First-principles data

With r²SCAN, we obtain for GeP4SiZn2 in I-42m a softest optical mode frequency at q = 0 (negative if unstable) of 110.3 cm-1, an average lattice thermal conductivity at room temperature of 35.84 W/(m·K), a κL perpendicular to c at room temperature of 37.28 W/(m·K), a c-axis phonon thermal conductivity κph at room temperature of 32.96 W/(m·K) and a directionally averaged lattice thermal conductivity at room temperature without isotope scattering of 38.27 W/(m·K).
Calculations on Al3As2InP2 in Cm with HSE yield a theoretical energy band gap of 2.14 eV.
With GGA-PBEsol, we obtain for AlB8Hf2Ta in P6/mmm (cell parameters taken from TaNb2AlB8) a density of electronic states g(E) within roughly 0.4 eV on either side of the Fermi level of 0.167 states/eV per atom.
With GGA-PBEsol, we obtain for AcNaSe2Sr2Te2 in P2/m a V/N of 32.6 Å3/atom.
Calculations on Y6BiO12 in R-3 with MACE-MPA-0 (machine-learned potential) (remark: without LO-TO splitting) yield a highest-frequency Γ mode without LO–TO splitting of 601 cm-1.
Calculations on Hf4S5Se3 in Pm with BEEF-vdW yield a formation energy of -1.53 eV per atom.
Calculations on CsH6RbSi in F-43m with MACE-MPA-0 (machine-learned potential) yield a formation energy of -0.24 eV per atom.
Calculations on In2BP3 in I-4m2 (+1.5% uniaxial strain along [001]) with r²SCAN (remark: without LO-TO splitting) yield a highest-frequency Γ mode without LO–TO splitting of 612 cm-1.